Calculated properties

At the r2SCAN+D3(BJ) level, a (11-20)-oriented surface of magnesium germanium nitride in R3m (4.8 Å film) (remark: doubtful: it includes the strain energy of another functional's geometry) shows a surface energy of 1.73 J/m².